Simulation summary

With r²SCAN+rVV10 with HSE06 band edges, we obtain for Cmcm BaZnOS(010) on P-4m2 Si3Ge(110) [diamond structure (100)] a VBO (BaZnOS relative to Si3Ge) of -1.39 eV and a CBO (BaZnOS relative to Si3Ge) of 1.16 eV.

Calculations on tetragonal platinum monosulfide (at the r²SCAN equilibrium geometry) with G0W0 and the Wannier-Mott model, for the lowest exciton, which may be dark or indirect (remark: with the binding by the Wannier–Mott model) yield a computed optical energy gap of 1.40 eV. Measurements on it find an optical gap of 0.8 eV (300 K, direct).

With r2SCAN meta-GGA, we obtain for InP3O9 [Cc] a square root of the per-axis mean-square displacement (MSD) of In at 0 K of 0.035 angstrom, a square root of the per-axis mean-square displacement (MSD) of P at 0 K of 0.041 angstrom and a square root of the per-axis mean-square displacement (MSD) of O at 0 K of 0.062 angstrom.

With r²SCAN+rVV10 shifted to the HSE06 gap, we obtain for C14H26N4 [P-1] an Abbe coefficient of 11.

Calculations on Ba4Pd3NbO12 [R-3m] with HSE06 hybrid DFT yield a computed electronic band gap of 0.4 eV.

Calculations on the orthorhombic perovskite-structured LaScO3(010)–Li(110) interface with r²SCAN+rVV10 (remark: this method failed a lab check: a work of adhesion's change between two substrates) yield an ideal work of separation of 1.45 J m⁻², a work of adhesion W_ad (at most 2γ_metal) of 1.10 J m⁻² and a contact angle of 0 degrees.

Calculations on the 197Au Mössbauer effect in Ba3Au2 [P-3m1] with r2SCAN meta-GGA yield a ΔE_Q(Au) of -0.10 mm/s, an Au-site V_zz of -0.97 ×10²¹ V/m² and an EFG asymmetry parameter η at the Au site of 0.00.

With r²SCAN + spin-orbit coupling, we obtain for VNi6Pt2 [C2/m] an orbital moment of V with magnetisation in the [0.22 0 1] direction of -0.013 μB, an orbital moment of Pt with magnetisation in the [0.22 0 1] direction of 0.045 μB, a m_orb(V) for M ∥ b of -0.014 μB and a m_orb(Pt) for M ∥ b of 0.047 μB.

With r²SCAN + spin-orbit coupling, we obtain for WMn4Al3 [P4/mmm] a magnetocrystalline anisotropy coefficient of -0.31 MJ/m³ and a magneto-crystalline anisotropy energy E_MCA of -0.10 meV per magnetic atom.

With r²SCAN+U, we obtain for Ba2ZnFe2F14 [Pc] a m_e* (⊥ bc) of 13 mₑ.

With r2SCAN meta-GGA, we obtain for the 119Sn Mössbauer effect in Ba8Sn2Bi [C2/m] a ΔE_Q(Sn) of -0.48 mm/s, a Sn-site V_zz of 5.74 ×10²¹ V/m² and an EFG asymmetry parameter η at the Sn site of 0.14.

With r2SCAN meta-GGA, we obtain for MnRhSnO6 [P42nm] a Curie temperature T_C of 99 K, a molecular-field ordering temperature of 176 K, a magnon bandwidth of 100 meV, a spin-wave stiffness of 167 meV Å² and an A_ex of 1.4 pJ/m.

With r²SCAN+rVV10, we obtain for tetragonal MoSi2(001) grown on tetragonal TaP(001) (remark: the work of separation and contact potential missed their lab checks) an ideal work of separation of 3.77 J m⁻² and a V_CPD of 0.22 eV.

Calculations on a W-on-Sc antisite (W_Sc) in ScWN3 [R3c] (assuming phase equilibrium with the bulk decomposition products) with r²SCAN with HSE06 band edges (remark: further charges may be stable) yield a formation energy in the +2 charge state with the Fermi level at the valence band maximum of -2.60 eV and a formation energy in the +1 charge state with the Fermi level at the valence band maximum of -0.17 eV.

Calculations on holes in NaLi5Sn4 [R3m] with HSE06 + spin-orbit coupling yield a Seebeck coefficient at 300 K and a carrier concentration of 1e+21 cm⁻³ of -8 uV/K.

With r²SCAN+rVV10, we obtain for the 197Au Mössbauer effect in Ba3Au2P4 [C2/m] a ΔE_Q(Au) of 4.16 mm/s, an Au-site V_zz of 39.1 ×10²¹ V/m² and an EFG asymmetry parameter η at the Au site of 0.15.

With r²SCAN with HSE06 band edges, we obtain for a substitutional La impurity at the Ge site (La_Ge) in zinc blende Ge0.5Si0.5 (in the growth regime where the defect forms most readily) a formation energy in the +1 charge state with the Fermi level at the valence band maximum of 4.36 eV and a formation energy in the 0 charge state with the Fermi level at the valence band maximum of 4.65 eV.

With r²SCAN with HSE06 band edges, we obtain for a substitutional N impurity at the O site (N_O) in erbium orthophosphate [I41/amd] (in the growth regime where the defect forms most readily) a midgap formation energy of 1.23 eV.

With r2SCAN meta-GGA, we obtain for Sc3HfZr4 [Pmn21] an energy above the convex hull of 33 meV per atom.

Calculations on p-type carriers in 4H-germanium [P63/mmc] with HSE06 + spin-orbit coupling yield a Seebeck coefficient at 900 K and a carrier concentration of 1e+18 cm⁻³ of -46 uV/K, a Seebeck coefficient at 900 K and a carrier concentration of 1e+19 cm⁻³ of 325 uV/K and a Seebeck coefficient at 900 K and a carrier concentration of 1e+20 cm⁻³ of 178 uV/K.

Calculations on MgCu2 [Fd-3m] with MS2 yield a polycrystalline shear modulus G of 43.4 GPa, an isotropic Young's modulus of 114 GPa, a polycrystalline Poisson's ratio ν of 0.316, a C11 of 148 GPa, a C12 of 81.1 GPa and a C13 of 81.1 GPa. Experiment gives it a shear modulus of 36 GPa (Voigt average from measured stiffnesses), a C11 of 125 GPa and a C12 of 71.7 GPa.

With r²SCAN + spin-orbit coupling, we obtain for MnNi5 [Cm] an orbital moment of Mn with magnetisation in the [−0.32 0 1] direction of 0.015 μB and a m_orb(Mn) for M ∥ b of 0.019 μB.

Calculations on conduction-band electrons in WAl5 [P6322] with HSE06 + spin-orbit coupling yield a Seebeck coefficient at 900 K and a carrier concentration of 1e+18 cm⁻³ of -1 uV/K and a Seebeck coefficient at 900 K and a carrier concentration of 1e+19 cm⁻³ of -1 uV/K.

Calculations on V3Cr3Mn2 [Pmmm] with r²SCAN + spin-orbit coupling yield a m_orb(Mn) for M ∥ b of 0.011 μB and a manganese orbital moment m_orb for S ∥ c of 0.010 μB.

With r²SCAN + spin-orbit coupling, we obtain for Co5Ni [C2/m] an orbital moment of Ni with magnetisation in the [0.48 0 1] direction of 0.045 μB.

With r²SCAN + spin-orbit coupling, we obtain for AgFeBr4 [P-42c] an iron orbital moment m_orb for S ∥ c of 0.067 μB, a bromine orbital moment m_orb for S ∥ c of 0.013 μB, an orbital moment per Fe atom (M ∥ a) of 0.065 μB and an orbital moment per Br atom (M ∥ a) of 0.013 μB.

Calculations on Ba2YbTaO6 [R-3] with r2SCAN meta-GGA yield a magnetic moment of 0.1 μ_B/atom.

Calculations on LaCeCd2As2O2 [P4mm] with r2SCAN meta-GGA yield a spin splitting between the valence band edges of 0.68 eV and an energy separation between the spin-up and spin-down conduction band minima of 0.33 eV.

With r²SCAN+rVV10 shifted to the HSE06 gap, we obtain for UBr2Cl [Cmcm] a 589 nm absorption coefficient due to k-conserving transitions of 6.2 per μm.

With r²SCAN+rVV10 with HSE06 band edges, we obtain for monolayer PbI2 on W(110) (remark: the sheet didn't stay whole; this method failed a lab check: a barrier's change between two contacts, against spectra) an electron Schottky barrier of 1.235 eV.

Calculations on distrontium iridium tetroxide [I41/acd] with r2SCAN meta-GGA yield a size of the spin moment per iridium atom with spin-orbit interaction included of 0.20 μB and a net spin moment with SOC of 0.43 μB per formula unit.

Calculations on CaIrCu [Imma] with r2SCAN meta-GGA yield a width of the hyperbolic region of 0.00 eV.